Computed values

Compound  Symmetry  Functional  Average Ta-site bond length (8 nearest neighbors) [angstrom]
Ta4W5  C2/m, no. 12  DFT-r2SCAN  2.809